{"formula": "orthorhombic potassium monouranate (K2UO4)", "sg": "Cmmm, #65", "xc": "MS-PBEl", "enthalpy of formation [eV/atom]": -2.6, "experiment": "K2UO4 (I4/mmm): formation enthalpy = -1921.3 kJ/mol (298 K)"}
{"formula": "triclinic Pt3AgAu", "sg": "P1, #1", "xc": "N12", "calculated energy gap [eV]": 0.0}